Compound	Space group	Case	Functional	Remark	Result
SnMgLi2Se3S	Pc	-	DFT-r2SCAN	-	hole effective mass m_h* harmonically averaged over directions 0.673 mₑ; alloy formation enthalpy from the Pc parent compounds Li2MgSnS4 and Li2MgSnSe4 -0.903 meV/atom
IrPdGe2	Pmn21	(100) surface, 7.3 Å film	DFT-HSE06	doubtful: it includes the strain energy of another functional's geometry	surface formation energy 1.68 J/m^2
RuIr	I41/amd	Au substituting for Ir, 1 in 16	DFT-r2SCAN	-	near-Fermi-level density of states (DOS, window half-width ≈ 0.4 eV) 0.959 states/eV per atom
Al3In2P2As3	Imm2	-	DFT-r2SCAN	-	cell volume per atom 23.9 Å^3/atom
Ba2Sr4Bi3O2	I4/mmm	-	DFT-PBEsol	-	elastic stiffness coefficient c33 57.53 GPa; elastic stiffness coefficient c44 13.34 GPa; Poisson's ratio (Voigt–Reuss–Hill average) 0.301; aggregate compressional wave velocity V_P 3.114 km s⁻¹; isotropic aggregate V_S 1.660 km s⁻¹; elastic-constant Debye temperature T_D 174.3 K
AlLa2Si	Pmc21	-	DFT-r2SCAN	-	calculated E_g 0.00 eV
HfTi5V2N4	Pm	neutral Ti vacancy (site 3 of 5), 36-atom cell	SCAN+rVV10	-	near-Fermi-level density of states (DOS, window half-width ≈ 0.4 eV) 0.578 states/eV per atom
NiRhSrSb2 (100)	P4/nmm	8.9 Å slab	DFT-r2SCAN	-	work function φ 3.87 eV
Mo5S3Se7	Cm	sheet, 2 layers	PET-OMAD-S+D3(BJ) (machine-learned potential)	-	cleaving energy 0.88 J/m^2
Ag4Cd2SiGeS8	Pm	-	DFT-HSE06	-	photon energy at which the absorption coefficient reaches 10 μm⁻¹ 3.525 eV; reflectance at 589 nm 18.92 %; real refractive index (589 nm) 2.540; k at 589 nm 0.006; real refractive index (193 nm) 2.408; k at 193 nm 1.415
Sr4LiAg3Te4F4	I-42m	-	vdW-DF-cx	doubtful: it includes the strain energy of another functional's geometry	ΔE_f -2.16 eV atom⁻¹
fergusonite NbGdO4	-	Re replacing Nb, dopant: Re, 25%	OFR2	-	M_tot per cell 30 μB; largest atomic spin magnetic moment 6.663 μB